1. Ga<sub>5</sub>Al<sub>3</sub>TeSe<sub>7</sub> [#156]: HSEsol calculated VBM–CBM gap 1.12 eV
2. Li<sub>4</sub>AlGa<sub>3</sub>O<sub>8</sub> [#1]: GGA-PBEsol calculated VBM–CBM gap 3.65 eV